crystal  space group  system  method  remark  average outward relaxation of the first-neighbor shell around the defect [Å]  max. displacement of host atoms [Å]
monoclinic ordered WSe1.5Te0.5  Cm, monoclinic  neutral antisite Te on the W sublattice (TeW) (site 2 of 3), 24-atom cell  rVV10  -  0.252  0.579
P2-NaCoO2  P63/mmc  neutral Na vacancy, 32-atom cell  DFT (PBEsol)  -  0.044  0.050
ilmenite-type nickel(II) titanate  -  neutral Ni vacancy (VNi), 40-atom cell  DFT (PBEsol)  not the ground state  0.116  0.182
orthorhombic Re2AlB2  Cmmm, orthorhombic  neutral Al vacancy (VAl), 25-atom cell  r2SCAN meta-GGA  -  -0.011  0.100
GeSi3O8  P2/m  neutral Ge vacancy, 48-atom cell  DFT (PBE)  -  0.055  0.160
rhombohedral BiScSTe2  R3m, rhombohedral  neutral S vacancy (VS) (6-fold site), 30-atom cell  PBE+D3(BJ)  -  0.147  0.204
zinc blende aluminum arsenide  -  neutral Al vacancy (VAl), 32-atom cell  r2SCAN meta-GGA  -  -0.020  0.026
ThCr2Si2-type YIr2Si2  -  neutral antisite Si on the Ir sublattice (SiIr), 25-atom cell  r2SCAN meta-GGA  -  0.053  0.055
InGa3Se3S  P3m1  neutral Ga-on-In antisite, 32-atom cell  PBE+D3(BJ)  -  -0.139  0.204
rhombohedral GeSiCSn  R3m, rhombohedral  neutral antisite Ge on the Si sublattice (GeSi), under -2% of biaxial strain in the (0001) plane (on the ordered crystal's own axes), 28-atom cell  DFT (PBE)  -  0.057  0.065
RuCuAl  F-43m  neutral Ru vacancy, 24-atom cell  DFT (PBE)  -  -0.791  0.791
orthorhombic magnesium silicon nitride  Pna21, orthorhombic  neutral Si vacancy (VSi), 32-atom cell  DFT (PBEsol)  -  0.209  0.294
AlB2-type yttrium diboride  P6/mmm, hexagonal  neutral B vacancy (VB), under -1% of biaxial strain in the (0001) plane, 36-atom cell  DFT (PBE)  -  0.295  0.295
hexagonal lanthana  P-3m1, trigonal  neutral La vacancy (VLa), under +2% of biaxial strain in the (0001) plane, 30-atom cell  DFT (PBE)  -  0.358  0.938
tetragonal NaAgO  I4/mmm, tetragonal  neutral antisite Ag on the Na sublattice (AgNa), 36-atom cell  DFT (PBEsol)  -  -0.028  0.112
hexagonal zirconium tribromide  P63/mcm, hexagonal  neutral Zr vacancy (VZr), 24-atom cell  PBE+D3(BJ)  -  0.011  0.412